Crystal  System  Method  Remark  Result
hydroxylated (101) face of α-cristobalite SiO$_{2}$ with 4.9 OH nm⁻² present as single silanols  band of the bend of CH bonded to two C and Ru (the 2nd highest in wavenumber of 6 such; one mode per cell) at the reacting site after the step O-H* + RuCpEt(CO)2 → O-Ru(C5H5)(CO)2* + C2H6, cell area 1.6 nm²  r2SCAN+rVV10  such values missed their lab check in r2SCAN+rVV10; the product may have lower forms  harmonic frequency 1279 1/cm; harmonic wavenumber ν̃ of the deuterated analogue (D instead of H) 1003 1/cm
otherwise H-terminated Si(110)  band of the bend of GeH bonded to Ge and two Si (2 modes per cell) at the reacting site after the step SiH3CH3(g) → SiH2CH3* + H* (at two bonded surface atoms (bare Ge and bare Ge)), cell area 1.3 nm²  rev-vdW-DF2  the product may have lower forms  mean harmonic wavenumber weighted by IR intensity 557 1/cm
wurtzite GaN  B$_\text{Ga}$–N$_\text{i}$, charge -1, Cs symmetry, local vibrational mode: the 8th highest of 10, in a phonon gap  r²SCAN  its lab check passed, but had no case like this  harmonic vibrational frequency 473 1/cm; harmonic LVM frequency for ¹⁰B instead of ¹¹B at the defect B site 483 1/cm
Ru(0001) surface with a (2×2) overlayer of O in hcp hollows at 0.25 ML coverage  gain peak (mostly the symmetric C-H stretch of CH3 bonded to N) in the infrared difference spectrum (after less before, reacting groups only, field normal to the surface, 20 cm-1 line width) of the step Ti(NMe2)4 → Ti(NMe2)3* + NMe2*, cell area 1.0 nm²  r2SCAN+rVV10  such values missed their lab check in r2SCAN+rVV10; the product may have lower forms  harmonic frequency 2927 1/cm